First-principles data

Crystal	Space group	Case	Method	Remark	Result
InBN2	R3m	-	optB88-vdW	-	calculated lowest direct band-gap energy E_dir 0.824 eV
Be1 Hg1 Se4 Zn2	R3m, #160	+3% [0001] uniaxial strain, lateral dimensions fixed	r2SCAN meta-GGA	-	harmonic mean of the directional hole effective masses 0.286 m_e; strain energy per atom 7.990 meV atom⁻¹; axial stress under uniaxial loading (tensile positive) 3.707 GPa
Ga1 In1 Na2 Te4	Fmm2, #42	-	r2SCAN meta-GGA	-	mean atomic volume 36.1 Å3/atom
L12 Ni₃Sn	-	+1% (001) biaxial strain	MS2	doubtful: the average over energy may be far from the value at the Fermi level itself, and can even change the other way	DOS near E_F (about ±0.2 eV) 0.660 states/eV per atom
CaPt3Si2	P6/mmm	on the lattice of CaNi3Si2	DFT (PBEsol)	-	DOS near E_F (about ±0.2 eV) 0.337 states/eV per atom; Voigt–Reuss–Hill shear modulus 154.1 GPa; E_VRH 411.1 GPa; elastic stiffness coefficient c11 574.3 GPa; elastic stiffness coefficient c12 278.0 GPa; elastic stiffness coefficient c13 327.7 GPa
Bi2 Ge2 S5	-	2D sheet	r2SCAN meta-GGA	-	electron effective mass m* 0.17 m_e
C10H16N2O8Pd	P1	at 0.5 GPa	GW (G0W0@r²SCAN)	-	calculated VBM–CBM gap 5.47 eV
Al4 Co1 Cu2	C2/m, #12	+2% (001) biaxial strain	HISS	-	calculated VBM–CBM gap 0.00 eV
C1 Cu1 N1 O1	Cm, #8	+2.4% strain applied along the [010] axis	DFT (PBEsol)	-	electron effective mass m* 1.42 m_e
Ba1 O6 Rh2	P-31m, #162	-	DFT-LDA	doubtful: the result may owe much to the strain of another method's geometry	DOS near E_F (about ±0.2 eV) 0.649 states/eV per atom
Pt1 Sb1 Ta5 V1	Pmm2, #25	-	r²SCAN+rVV10	-	DOS near E_F (about ±0.2 eV) 0.907 states/eV per atom; near-E_F spin polarization 10.65 %; maximum spin magnetic moment on a single atom 1.297 Bohr magnetons
Au1 Ba2 O6 W1	C2/m, #12	-	DFT (PBEsol)	-	mean atomic volume 14.9 Å3/atom
CH₇Ga₃O	P-1, #2	-	r²SCAN+D3(BJ)	-	formation energy 0.10 eV per atom
Cr1 Pb1 Rh2	I4/mmm, #139	at the lattice parameters of CrRh₂Sn	MS0	-	DOS near E_F (about ±0.4 eV) 0.364 states/eV per atom; maximum spin magnetic moment on a single atom 2.934 Bohr magnetons
Cu3 V1	P6₃/mmc, #194	-	DFT-LDA	not the ground state	DOS near E_F (about ±0.2 eV) 1.044 states/eV per atom; near-E_F spin polarization -3.89 %; maximum spin magnetic moment on a single atom 0.786 Bohr magnetons
O3 Sn1 Zr1	P4mm, #99	+1% strain applied along the [110] axis	DFT (PBEsol)	-	electron effective mass m* 0.34 m_e